Computed values

| Compound | Space group | System | Functional | Result |
|---|---|---|---|---|
| CuZn2AlS4 | I-42m | at 600 kelvin | DFT-r2SCAN | phonon thermal conductivity (κph) 5.3 W/mK; phonon thermal conductivity of the isotopically pure crystal 5.3 W/mK; polycrystalline lattice thermal conductivity (100 nm grain size) 2.5 W/mK; thermal diffusivity of the lattice 2.5 mm²/s; CV 2.11 MJ/(m³ K); heat-capacity-weighted mean anharmonic linewidth relative to frequency (%) 5.3 |
| Sr6ScAl(BO3)6 | R-3 | at 300 kelvin | DFT-r2SCAN | a-axis lattice thermal conductivity 2.6 W/mK; κ_lat (b axis) 2.6 W/mK; c-axis lattice thermal conductivity 3.5 W/mK |
| La4VOSe6 | P63mc | at 300 kelvin | DFT-r2SCAN | a-axis lattice thermal conductivity 0.68 W/mK; κ_lat (b axis) 0.68 W/mK; c-axis lattice thermal conductivity 1.0 W/mK |
| Ba4BiSbO | I4mm | at 300 kelvin | r2SCAN+rVV10 | phonon thermal conductivity (κph) 1.3 W/mK; phonon thermal conductivity of the isotopically pure crystal 1.3 W/mK; polycrystalline lattice thermal conductivity (100 nm grain size) 1.0 W/mK; thermal diffusivity of the lattice 1.2 mm²/s; CV 1.10 MJ/(m³ K); heat-capacity-weighted mean anharmonic linewidth relative to frequency (%) 3.1 |
| Sc2SeS2 | Immm | at 600 K | DFT-r2SCAN | a-axis lattice thermal conductivity 5.7 W/mK; κ_lat (b axis) 4.5 W/mK; c-axis lattice thermal conductivity 3.4 W/mK |
| Rb2SiS3 | C2/m | at 300 kelvin | r2SCAN+rVV10 | phonon thermal conductivity (κph) 0.80 W/mK; phonon thermal conductivity of the isotopically pure crystal 0.81 W/mK; polycrystalline lattice thermal conductivity (100 nm grain size) 0.71 W/mK; thermal diffusivity of the lattice 0.63 mm²/s; CV 1.28 MJ/(m³ K); heat-capacity-weighted mean anharmonic linewidth relative to frequency (%) 5.4 |
| sodium indium tungstate | P2/c | at 300 kelvin | DFT-r2SCAN | a-axis lattice thermal conductivity 1.8 W/mK; κ_lat (b axis) 2.7 W/mK; c-axis lattice thermal conductivity 5.5 W/mK |
| Er2CdS4 spinel | - | at 300 kelvin | DFT-r2SCAN | phonon thermal conductivity (κph) 6.4 W/mK; phonon thermal conductivity of the isotopically pure crystal 6.5 W/mK; polycrystalline lattice thermal conductivity (100 nm grain size) 2.7 W/mK; thermal diffusivity of the lattice 4.2 mm²/s; CV 1.55 MJ/(m³ K); heat-capacity-weighted mean anharmonic linewidth relative to frequency (%) 1.7 |